Computed values

Calculations on a dilute La solute in β-Ta [P42/mnm] with r²SCAN yield a heat of solution of La on Ta's site of 2.50 eV, a heat of solution of La on Ta's site at saturation of 2.50 eV and a change of volume by one atom of La on Ta's site of 8.3 Å³.